Computed values

Task: estimate the HSE06 result for the (100) surface of Fe7Ni3 (C2/m) (18.8 Å film).
Answer: density of states within about 0.2 eV of the Fermi level 0.353 states/eV per atom, spin polarisation near the Fermi level -38.36 % and largest spin moment on one atom 3.370 μB

Q: What does PET-OMat-S (machine-learned potential) give for a neutral Co vacancy (V<sub>Co</sub>) (next to 4 Co and 8 Ni) in NiCo (Pmmn) (in the nickel-rich limit, using a cell of 24 atoms)?
A: The defect formation energy is 1.59 eV.

Q: What does GAM give for the Sr<sub>2</sub>CN<sub>2</sub>F<sub>2</sub>(11-20) surface (P-3m1) (film 6.0 angstroms in thickness)?
A: The ionization potential is 3.67 eV.

Task: estimate the HSEsol result for SnGe5Te6 (Cm).
Answer: calculated widest gap near the Fermi level 0.728 eV and calculated gap between filled and empty levels 0.728 eV

Task: estimate the r2SCAN result for VTi<sub>4</sub>N<sub>4</sub> (I4/m).
Answer: energy of formation -1.72 eV per atom

Q: What does HSE06 give for a neutral La-on-Rh antisite (6-fold site) in La3Rh7Au2 (C2/m) (36-atom cell, from the pure elements) (remark: doubtful: it includes the strain energy of another functional's geometry)?
A: The defect formation energy is 1.36 eV.

Task: estimate the vdW-DF-cx result for a neutral Sc vacancy (V<sub>Sc</sub>) (next to 2 Pt) in In<sub>4</sub>PtIrSc<sub>2</sub> (Amm2) (periodic cell with 24 atoms).
Answer: density of states within about 0.4 eV of the Fermi level 0.488 states/eV per atom

Q: What does r2SCAN give for a neutral C interstitial in Hf5ZrN6 (Cm) (36-atom cell)?
A: The largest shift of a host atom is 0.739 Å.

Q: What does MACE-MPA-0 (machine-learned potential) give for In<sub>3</sub>AlMo<sub>2</sub>Sc (Fmm2)?
A: The shear modulus (Hill average) is 48.07 GPa, the Young's modulus (Hill average) is 127.3 GPa, the highest zone-centre vibration of the computed cell is 232.8 cm⁻¹, the energy of mixing from ScMo2Al4 and ScMo2In4 in the I4/mmm structure is 11.20 meV/atom, the Poisson's ratio (Hill average) is 0.324 and the longitudinal speed of sound in a polycrystal is 4.971 km/s.

Q: What does r2SCAN give for the IrV<sub>2</sub>Ti(110) surface (Ama2) (film 9.8 angstroms in thickness)?
A: The mean distance to the nearest neighbour is 2.433 Å, the distance between the film's outermost nuclei is 8.898 Å and the shortest distance between two atoms is 2.298 Å.

Q: What does PBE0 give for Ag2 Au2 Ba1 Se8 Sn2 Sr1 (P2)?
A: The calculated band gap is 1.87 eV.

Task: estimate the BEEF-vdW result for the ZnAgHf(10-10) surface (P-62m) (film 6.7 angstroms in thickness).
Answer: work function 4.41 eV

Task: estimate the PBEsol result for the RhSbO<sub>4</sub>(010) surface (P2<sub>1</sub>/c) (film 9.2 angstroms in thickness).
Answer: ionization potential 6.25 eV

Task: estimate the HISS result for Zn<sub>4</sub>Mg<sub>6</sub>Ba (P-6m2).
Answer: density of states within about 0.4 eV of the Fermi level 0.333 states/eV per atom

Task: estimate the PBEsol result for the AgAuZrHf(110) surface (P4mm) (film 12.2 angstroms in thickness).
Answer: surface energy 1.69 J/m²

Task: estimate the PBEsol result for the Cd<sub>3</sub>Mg<sub>2</sub>Te<sub>5</sub>(100) surface (Imm2) (film 4.6 angstroms in thickness).
Answer: ionization potential 5.61 eV

Task: estimate the v2-sregTM result for Cu<sub>4</sub>AlMo (C2).
Answer: net moment 0.11 μB per atom

Q: What does PET-OMat-S (machine-learned potential) give for CoPS (cobalt phosphosulfide) (P2<sub>1</sub>/c)?
A: The shear modulus (Hill average) is 102.5 GPa, the Young's modulus (Hill average) is 248.2 GPa, the Poisson's ratio (Hill average) is 0.210, the longitudinal speed of sound in a polycrystal is 7.503 km/s, the transverse speed of sound in a polycrystal is 4.545 km/s and the elastic Debye temperature is 626.5 K.

Q: What does rMGGAC give for AgIBr<sub>2</sub> (C2/m)?
A: The calculated band gap is 1.19 eV.

Task: estimate the r2SCAN result for a neutral Ge-on-Mo antisite defect (Ge<sub>Mo</sub>) in MoWGeSi<sub>3</sub> (P4mm) (periodic cell with 24 atoms).
Answer: density of states within about 0.4 eV of the Fermi level 0.285 states/eV per atom

Q: What does r2SCAN give for Ta at the Ca position (Ta<sub>Ca</sub>) (12-fold site) in Ga<sub>9</sub>Zn<sub>2</sub>Ca<sub>3</sub> (C2/m) (1-in-6 replacement)?
A: The density of states within about 0.4 eV of the Fermi level is 0.301 states/eV per atom.

Task: estimate the HSEsol result for the ZnCsI<sub>3</sub>(001) surface (C2/m) (film 12.3 angstroms in thickness).
Answer: calculated smallest direct gap 4.403 eV

Q: What does r2SCAN give for the ZnCoHfSc(110) surface (P4mm) (film 6.7 angstroms in thickness)?
A: The net moment is 0.01 μB per atom.

Q: What does PBEsol give for InAlMg<sub>5</sub>Ca (C2/c) (remark: doubtful: the k-mesh, or the interpolation on it, may be too coarse)?
A: The lattice constant a is 9.864 Å, the lattice constant b is 11.69 Å, the lattice constant c is 6.868 Å and the β of the conventional cell is 110.4 °.

Task: estimate the r2SCAN result for a neutral Hg vacancy (V<sub>Hg</sub>) (site 1 of 3) in Zn<sub>5</sub>Hg<sub>3</sub>S<sub>8</sub> (Pm) (periodic cell with 32 atoms).
Answer: mean outward shift of the defect site's first shell of neighbours -0.139 Å and largest shift of a host atom 0.328 Å

Task: estimate the MACE-MPA-0 (machine-learned potential) result for Fe<sub>8</sub>N (I4/mmm).
Answer: volume 11.1 Å³ per atom

Q: What does HISS give for Sn<sub>2</sub>Ag<sub>2</sub>Ca (Fmmm)?
A: The density of states within about 0.4 eV of the Fermi level is 0.304 states/eV per atom.

Task: estimate the r2SCAN result for S at the Cl position (S<sub>Cl</sub>) in In<sub>2</sub>Ba<sub>3</sub>O<sub>5</sub>Cl<sub>2</sub> (I4/mmm) (1-in-4 replacement).
Answer: lattice constant a 4.263 Å, lattice constant c 24.93 Å, mean distance from the doped site to its 14 nearest neighbours 3.428 Å and change in volume per atom -0.370 %

Task: estimate the PBEsol+D3 result for the Ca<sub>5</sub>S<sub>4</sub>Se(010) surface (C2/m) (film 4.0 angstroms in thickness).
Answer: ionization potential 4.71 eV

Q: What does HSE06 give for the Fr<sub>2</sub>Se(110) surface (Fm-3m) (film 6.0 angstroms in thickness)?
A: The mean distance to the nearest neighbour is 3.537 Å, the distance between the film's outermost nuclei is 3.277 Å and the shortest distance between two atoms is 3.537 Å.

Q: What does BEEF-vdW give for the (001) surface of TaSi (P213) (7.5 Å film)?
A: The density of states within about 0.2 eV of the Fermi level is 0.507 states/eV per atom.

Q: What does r2SCAN give for Y<sub>2</sub>Sr<sub>2</sub>O<sub>5</sub> (C2/m)?
A: The bulk modulus is 117 GPa.